Computed values

Crystal, Space group, Theory, Result
C16H26Cl2N2O16, P-1, r2SCAN+rVV10, single-crystal elastic constant C45 3.4 GPa; single-crystal elastic constant C46 -2.0 GPa; single-crystal elastic constant C56 -0.5 GPa
KHClF, Ima2, r²SCAN, formation energy per atom -1.94 eV per atom